HSE06@PBE gives a freestanding sheet of rhombohedral S2W (2 ML) (remark: doubtful) a CBM depth below vacuum of 3.53 eV.
GGA-PBEsol predicts that the (001) surface plane of Ge-I (10.0 Å thick hydrogen-passivated film) has a CBM depth below vacuum of 3.62 eV.